Calculated properties

formula & symmetry & theory & remark & energy of mixing from Mg3HgSSe3 and Zn3HgSSe3 in the Pm structure [meV/atom] \\
\hline
monoclinic ordered Mg0.5Zn0.25Hg0.25S0.25Se0.75 & Pm, #6 & HSE06 hybrid DFT & doubtful: it includes the strain energy of another functional's geometry & -8.779 \\